Simulation summary

| Formula | Case | Method | Remark | Result |
|---|---|---|---|---|
| amorphous hydrogenated silicon carbonitride (a-SiCN:H) containing 39 at.% hydrogen (Si$_{36}$N$_{22}$C$_{28}$H$_{54}$ model) | reaction Si-CH3 + HBr → Si-Br + CH4 of one molecule with one Si-CH3 bond, before reaction, with the molecule adjacent to one 1.88 Å bond selected for low transition-state energy, the Si under attack bound to 1 N and 3 C, the leaving C to 3 H and 1 Si at 106°, 112° and 116° from the bond | r2SCAN+rVV10 | the glass is a bond-switching model | net atomic charge on the attacked Si (Bader) 2.83 e; net Bader charge on the departing C -0.77 e; partial charge (Bader) on the molecule's Br -0.14 e; QTAIM charge of the transferred H atom 0.16 e |
| Si$_{27}$C$_{18}$O$_{45}$H$_{54}$ model of porous organosilicate glass (SiCOH) with two methyls for every three silicon atoms | reaction Si-CH3 + HF → Si-F + CH4 of one molecule with one Si-CH3 bond, at one 1.84 Å bond picked for a low product, with the attacked Si bonded to 3 O and 1 C, and the leaving C to 3 H and 1 Si at angles of 109°, 111° and 113° to the bond, in the product | r2SCAN+rVV10 | the glass is a bond-switching model | net atomic charge on the attacked Si (Bader) 3.27 e; partial charge (Bader) on the molecule's F -0.86 e |